{"formula": "BiSbTe2", "sg": "P3m1, #156", "xc": "PBE+D3(BJ)", "remark": "without LO-TO splitting", "highest-frequency Γ mode without LO–TO splitting [cm-1]": 159}
{"formula": "hcp Mg", "sg": "P63/mmc", "case": "at 1 GPa", "xc": "DFT (PBE)", "dilatation ΔV/V [%]": -2.607}
{"formula": "TaW3S8", "sg": "Pmm2, #25", "case": "at 2 GPa", "xc": "GFN1-xTB (tight binding)", "cell volume per atom [Å3/atom]": 16.3}
{"formula": "MoSSe", "case": "nanosheet, +1% biaxial strain in its plane", "xc": "DFT (PBEsol)", "energy relative to the unstrained structure [meV/atom]": 2.563, "average in-plane stress (tensile positive) [N/m]": 1.525}
{"formula": "Ni2GaO4", "sg": "Fd-3m, #227", "xc": "PBE+U", "net magnetic moment μ [μB/atom]": 0.43}
{"formula": "WMoO6", "sg": "Pm, #6", "case": "+3% biaxial strain in the (001) plane", "xc": "PBE0@PBE", "computed smallest valence-to-conduction band gap at the same k-point [eV]": 5.032}
{"formula": "Pt3NiGe2Si2", "sg": "Pm, #6", "xc": "r2SCAN meta-GGA", "average DOS within approximately ±0.2 eV of the Fermi level [states/eV per atom]": 0.251}
{"formula": "InGaAl2N4", "sg": "Pm, #6", "xc": "GW (G0W0@PBE)", "computed smallest valence-to-conduction band gap at the same k-point [eV]": 2.811}
{"formula": "Fe2PdNi", "sg": "P4/mmm, #123", "case": "-1.5% biaxial strain in the (001) plane", "xc": "DFT (PBEsol)", "net magnetic moment μ [μB/atom]": 1.60}
{"formula": "pyrophanite (manganese(II) titanate)", "case": "+2% uniaxial strain along [0001]", "xc": "MACE-MPA-0 (machine-learned potential)", "energy relative to the unstrained structure [meV/atom]": 2.722, "uniaxial stress (tension positive) [GPa]": 3.836}
{"formula": "PbAl2Te4", "sg": "I422, #97", "xc": "GW (G0W0@PBE)", "computed E_g [eV]": 1.09}
{"formula": "CuAl2-type Zr2Ni", "case": "+3% biaxial strain in the (001) plane, other dimensions held", "xc": "DFT (PBEsol)", "average DOS within approximately ±0.2 eV of the Fermi level [states/eV per atom]": 1.234}